At the r2SCAN level, an O atom (bonded to 1 In and 2 Ga; 3.75 Å from the defect) at interstitial H (charge -1; as a hydroxyl; nearest metals Ga at 2.4 Å, Ga at 2.4 Å, Ga at 2.5 Å, Ga at 2.7 Å and In at 2.9 Å) in amorphous In-Ga mixed oxide with a molar In-to-Ga ratio of 1:2 (remark: not checked against measurements; a learned potential made the glass; metals trap two of the electrons, and in HSE06 such forms are almost never as stable as charge +1; includes a lasting rearrangement of the glass; without the cell's charged background, about 0.2 eV higher per unit of positive charge; with the core hole its sign may differ) shows an initial-state chemical shift of the O 1s binding energy from its mean in the defect-free film of -0.36 eV and an initial-state contribution to the O 1s binding energy shift, referenced to the same atom with no defect present of 0.01 eV.

According to r2SCAN+rVV10, the TiN/Al₀.₆₇Sc₀.₃₃N/TiN stack in short circuit ((0001)-oriented wurtzite film, Ti-terminated (111) electrodes) (8 cation planes thick, ordered alloy with zigzag chains of the rarer cation, rock-salt TiN strained to fit the film, abrupt single-domain model, polarized from bottom to top, with one added H atom in the layer of cation plane 3 from the bottom, one per 55 Å², neutral cell, planes counted from the interface that the polarization points away from) (remark: not checked against measurements; the electrode is strained by up to 5.6%) has an out-of-plane polar shift between the cation and anion sublattices at cation layer 7 of 0.55 Å and an out-of-plane polar shift between the cation and anion sublattices at cation layer 8 of 0.59 Å.

According to DD-PBE0, an O vacancy in amorphous Ga-Sn-Zn oxide (Ga:Sn:Zn = 1:2:4) (mean over sites) (remark: a learned potential made the glass; leaves out levels buried in the valence band, so may be too shallow; some of its traps are shallow in r2SCAN, and may ionise in a larger cell) has an occupied defect-state KS energy minus CBM energy, charge 0 of -2.16 eV.

At the r2SCAN level, interstitial H near the interface of Hf0.5Zr0.5O2/SiO2 on Si(001) (0.6 Å into the amorphous SiO2 from interface 2, the first interface of SiO2 with Hf0.5Zr0.5O2, bonded to 1 O at charge +1, bonded to 1 Hf at charge -1) (remark: one site in one model; one charge is only metastable; the H stays a proton, with its electrons on the stack's own atoms; the same calculation in HSE06 missed its lab check) shows a +1/0 trap level above the silicon valence band edge of 0.97 eV.